Computed values

[PBE] La contact to GaAs(110) with 2 monolayers of interfacial AlP: electron Schottky barrier = 0.879 eV, W_sep = 1.94 J/m^2, pinning factor S = 0.17
[r2SCAN+rVV10] YPt2Pb [P63/mmc]: magnetization M = 0.00 μB per atom
[HISS] CuBSeS [Pna21]: computed electronic band gap at the HISS level = 3.31 eV, computed Eg^dir − Eg (HISS) = 0.31 eV
[r2SCAN] Mg3Al2O6(10-1) surface [C2/m]: surface energy per unit area = 1.12 J/m^2
[LDA] Th3RuSb3 [I-4m2]: formation energy = -0.76 eV per atom
[r2SCAN+rVV10] Ra3BiBO3(100) surface [P-421m]: surface energy per unit area = 0.59 J/m^2
[r2SCAN] GaN: GaN with 2 Mg, 1 O and 2 H added, and 2 Ga and 1 N removed, in charge state −1, structure 53898b: energy referenced to the starting point = -2.89 eV
[r2SCAN] LiZnVO4 [Pna21]: mass per unit volume = 3.45 g/cm^3, formation energy ΔEcp relative to the most competing phases = 27 meV atom⁻¹, E_coh = 5.02 eV per atom; vs experimental value: LiZnVO4 (spinel, Fd-3m): density = 4.34 g/cm³ (high-pressure spinel form, X-ray density)